DFT results

r2SCAN meta-GGA gives an O atom (bonded to 1 In and 2 Ga; 3.51 Å from the defect) at an O vacancy holding one H (charge -1; as H on metal; the missing O was bonded to 1 In, 1 Ga and 1 Zn; nearest metals Zn at 1.5 Å, Ga at 2.0 Å, In at 2.8 Å, In at 3.2 Å and Ga at 3.3 Å) in a-InGaZnO4 model prepared by cooling at 270 K/ps (remark: such values missed their lab check; a learned potential made the glass; it may ionize in a larger cell; metals trap two of the electrons, and in HSE06 such forms are almost never as stable as charge +1) an oxygen-17 quadrupolar coupling C_Q of 5.28 MHz and an electric-field-gradient (EFG) asymmetry η of 0.30.